PBEsol run on orthorhombic Ba2TiRuO6 (Pmm2), +2.25% shear deformation between [010] and [100] finished: mean distance to the closest neighbouring atom = 2.137 Å, smallest first-neighbour distance of titanium = 1.959 Å, longest Ti–neighbour distance in the first coordination sphere = 2.009 Å
PBEsol run on orthorhombic SrRuO3 (SRO) (Imma), +1.5% shear deformation between [010] and [100] finished: mean distance to the closest neighbouring atom = 2.072 Å, smallest first-neighbour distance of strontium = 2.451 Å, longest Sr–neighbour distance in the first coordination sphere = 2.612 Å
rev-vdW-DF2 run on trigonal PbCdS2 (P3m1), in the unit cell of PbZnS2 finished: mean distance to the closest neighbouring atom = 2.618 Å, mean first-shell distance at the Cd site = 2.553 Å
PBEsol run on rhombohedral PbSrF2I2 (R-3m), in the unit cell of BaSrF2I2 finished: mean distance to the closest neighbouring atom = 2.876 Å, mean distance d_avg of the 6 nearest atoms from the Pb site = 3.182 Å
PBE run on Ga2B3N3As2 (Cm), on the lattice of Ga2B3N3P2 finished: mean distance to the closest neighbouring atom = 1.720 Å, mean first-shell distance at the As site = 2.007 Å
PBEsol run on WReO6, sheet, -0.5% biaxial strain in its plane (remark: doubtful) finished: mean distance to the closest neighbouring atom = 1.793 Å, smallest first-neighbour distance of oxygen = 1.679 Å
PBE+D3(BJ) run on NaH4N3C3O4 (P-1), +2% uniaxial strain along [001], other dimensions held finished: mean distance to the closest neighbouring atom = 1.226 Å, smallest first-neighbour distance of oxygen = 0.988 Å, longest O–neighbour distance in the first coordination sphere = 1.261 Å
PBEsol run on monoclinic CaScGa8 (C2/m), in the unit cell of BaScGa8 finished: mean distance to the closest neighbouring atom = 2.653 Å, mean distance d_avg of the 20 nearest atoms from the Ca site = 3.547 Å
PBE+D3(BJ) run on 1T-hafnium disulphide (P-3m1), +0.75% shear deformation between [1-100] and [0001] finished: mean distance to the closest neighbouring atom = 2.536 Å, smallest first-neighbour distance of sulfur = 2.536 Å, longest S–neighbour distance in the first coordination sphere = 2.536 Å
PBEsol run on Pt3TeS2Se3, sheet, +1% biaxial strain in its plane finished: mean distance to the closest neighbouring atom = 2.464 Å, thickness t measured between outermost atomic centres = 2.749 Å, smallest first-neighbour distance of sulfur = 2.406 Å, longest S–neighbour distance in the first coordination sphere = 2.406 Å
PBE run on rhombohedral TiZr2Zn (R-3m), in the unit cell of TiZr2Al finished: mean distance to the closest neighbouring atom = 2.942 Å, mean distance d_avg of the 8 nearest atoms from the Zn site = 2.958 Å
rev-vdW-DF2 run on orthorhombic ordered SnS0.5Se0.5 (Amm2), -1.5% equibiaxial strain in (001), other strain components zero finished: mean distance to the closest neighbouring atom = 2.680 Å, smallest first-neighbour distance of selenium = 2.748 Å, longest Se–neighbour distance in the first coordination sphere = 2.924 Å